{"compound": "RbAgSc₂S₄", "space_group": "P6̄m2", "method": "DFT-r2SCAN", "formation energy [eV atom⁻¹]": -1.71}
{"compound": "WAl", "space_group": "P6̄m2", "system": "fixed TiAl cell", "method": "DFT (LDA)", "near-Fermi-level density of states (DOS, window half-width ≈ 0.2 eV) [states/eV per atom]": 0.652, "⟨v_F⟩ [10⁵ m/s]": 6.057}
{"compound": "Ga2Al3P5", "space_group": "R3m", "method": "DFT-r2SCAN", "average volume per atom [Å³/atom]": 20.4}
{"compound": "ordered Ga₀.₅Al₁.₅Se₀.₅Te₂.₅", "space_group": "Pm", "method": "rev-vdW-DF2", "formation energy [eV atom⁻¹]": -0.49}